When the ligand transfer O* + CCl4 → O-CCl3* + Cl*, which hands Cl to a top Y atom (originally bonded to 5 O) on clean Y2O3(111) slab with the bixbyite structure (1.94 nm² slab cell) is calculated with r²SCAN+rVV10 (remark: the ligand ends on another atom), the d(Cl-Y) in the product for the intended bond is 4.62 Å and the length of the newly formed C-O bond in the product is 1.29 Å.